Hf3TiSSe7 in Cm, two-dimensional (2D) nanosheet, 1L by PBE+D3(BJ) -> ionization potential (IP) 5.54 eV
HfZrN (100) surface in Pmn21, 8.2 Å thick layer by DFT (r2SCAN) -> average DOS within approximately ±0.2 eV of the Fermi level 0.700 states/eV per atom
Pd5PtGe3 in Amm2 by PET-OMAD-S (machine-learned potential) -> incompressibility 171 GPa
LiCo3Fe3Si3Ge in R3m by PET-OMat-S (machine-learned potential) -> incompressibility 169 GPa
Cu3Ge in P-6m2, Ge-site Al (Al_Ge), 1/9 substitution by PET-OMAD-S (machine-learned potential) -> substitution energy -0.81 eV
In2Ga2AlAs5 in Cm, In-site Zn (Zn_In) (site 1 of 2), 1/6 substitution by PET-MAD-S 1.6 (machine-learned potential) -> substitution energy 0.32 eV
ordered Sc0.6In0.4N in R-3m, In-site Al (Al_In), 1/6 substitution by DFT (PBE) (remark: doubtful: it includes the strain energy of another functional's geometry) -> substitution energy -2.43 eV
SrLaSi4 in P2/c by MACE-MPA-0 (machine-learned potential) -> modulus of rigidity (Hill average) 33.87 GPa, Hill-averaged Young's modulus 87.11 GPa, highest Gamma-point phonon wavenumber of the calculated cell 366.5 cm^-1, enthalpy of mixing ΔH_mix from the I41/amd end members SrSi2 and LaSi2 20.84 meV per atom